DFT results

CuInSiTe4 in I-4, No. 82, holes
functional: r2SCAN + spin-orbit coupling
remark: The undoped crystal's own electrons and holes change the coefficient by 10 μV/K or more up to 10¹⁸ per cm³ at 900 K, and the second set's often at heavier doping and lower temperature too. Those values hang on the gap, and on giving electrons and holes the same relaxation time. r2SCAN usually makes a gap too narrow. HSE06 gives these bands a gap of 1.51 eV
(S²σ/τ)_max at T = 300 K: 10 ×10¹⁰ W/(m K² s)
(S²σ/τ)_max at T = 600 K: 29 ×10¹⁰ W/(m K² s)
(S²σ/τ)_max at T = 900 K: 43 ×10¹⁰ W/(m K² s)